First-principles data

In6Mg2SrBa (space group C222, No. 21), (001) plane strained biaxially by -4.5% / r2SCAN / density of states within about 0.2 eV of the Fermi energy 0.322 states/eV per atom / strain energy E_s 35.63 meV per atom / mean in-plane stress σ_∥ (positive = tensile) -4.665 GPa
SnCuAg2Se4 (space group I-4, No. 82) / SevenNet-l3i5 (machine-learned potential) / ΔH_f -0.2 eV atom⁻¹
ReNi7 (space group P-6m2) / PBEsol+SOC / density of states within about 0.2 eV of the Fermi energy 1.463 states/eV per atom
AgSbSe2 (space group R-3m, No. 166) / PBEsol / Fermi-surface average of v_F 4.849 10⁵ m/s
RhCrV2Ta2 (space group Cm, No. 8) / r2SCAN / ΔH_f -0.1 eV atom⁻¹
GeHfO4 (space group Amm2) / MACE-MPA-0 (machine-learned potential) (remark: without LO-TO splitting) / highest optical phonon frequency at Γ 905 cm-1
Ta3As2 (space group P4/m, No. 83) / r2SCAN / theoretical band gap 0.0 eV
Cd4BeMgS6 (space group Cm, No. 8) / PBEsol / ΔH_f -0.8 eV atom⁻¹
C13H12N2O2 (space group P-1) / HSE06+D3 / theoretical smallest direct gap 3.711 eV
Al2Ga4PSb5 (space group P3m1, No. 156), +0.75% uniaxial deformation along [1-100] / SevenNet-0 (machine-learned potential) / strain energy E_s 0.252 meV per atom / axial stress under uniaxial loading (tensile positive) 0.378 GPa
Zn4P6N12S (space group I-43m, No. 217), -3% uniaxial deformation along [111] / PET-OMAD-S+D3(BJ) (machine-learned potential) / strain energy E_s 7.795 meV per atom / axial stress under uniaxial loading (tensile positive) -6.893 GPa
GaIn4BN6 (space group P3, No. 143) / LDA / theoretical band gap 0.3 eV
CdS (space group R3m, No. 160), +3% uniaxial deformation along [1-100] / PET-OMat-S+D3(BJ) (machine-learned potential) / strain energy E_s 3.304 meV per atom / axial stress under uniaxial loading (tensile positive) 1.429 GPa
MgCdBeZnS4 (space group I-4) / HSE06 / mass density 3.487 g/cm3 / mean nearest-neighbour (NN) spacing 2.253 Å / unit-cell parameter a 5.404 Å / c lattice constant 11.07 Å / mean distance d_avg of the 4 nearest atoms from the Be site 2.140 Å
ULi4Rb2O6 (space group P-3m1, No. 164) / GAM / ΔH_f -1.9 eV atom⁻¹
AuCu3-type Al3U / LDA (remark: not the ground state; without LO-TO splitting) / highest optical phonon frequency at Γ 292 cm-1
PdPt3Hf4 (space group Pm, No. 6) / HSE06 / theoretical band gap 0.0 eV
ZrVCu2Ga4 (space group P4mm) / PBEsol / density of states within about 0.2 eV of the Fermi energy 0.537 states/eV per atom
AlGaSrS4 (space group P4/nbm, No. 125) / r2SCAN+D3(BJ)-ATM / CBM effective mass 0.39 m₀
C10H8BrNO2S (space group P-1, No. 2) / SevenNet-0+D3(BJ) (machine-learned potential) (remark: doubtful: it relaxed to a cell whose proportions differ from the given one's by over 8%) / average volume per atom 12 Å^3/atom
Mg2Y3Sn (space group P-3m1) / AM05 / theoretical band gap 0.0 eV
AuFeClBr3 (space group P1) / N12 / magnetization M 0.0 Bohr magnetons per atom
KHCl2 (space group R-3m) / TM / CBM effective mass 0.52 m₀
ZnMnLa2As2Se2 (space group P-4m2, No. 115) / BLYP (remark: not the ground state) / density of states within about 0.4 eV of the Fermi energy 0.700 states/eV per atom / maximum spin magnetic moment on a single atom 3.205 Bohr magnetons